Calculated properties

At the HISS level, S_O near the interface of monolayer MoS2 capped with amorphous HfO2 (interface 2, depth 1.4 Å into a-HfO2, 4 hafnium neighbors) (remark: one site in one model; includes a wider rearrangement of the stack; not converged with the cell's size; the same calculation in HSE06 missed its lab check) shows a thermodynamic charge transition level ε(+2/0) relative to the valence band maximum of monolayer MoS2 of 1.63 eV.